Calculated properties

DFT-PBEsol run on intermetallic LaAgGa₂ (Cmcm, no. 63) finished: transverse speed of sound in a polycrystal = 2.378 km/s, elastic Debye temperature = 287.2 K
DFT-PBEsol run on UCdO4 (Cmmm), neutral O interstitial, 24-atom cell, from the pure elements finished: defect formation energy = 0.99 eV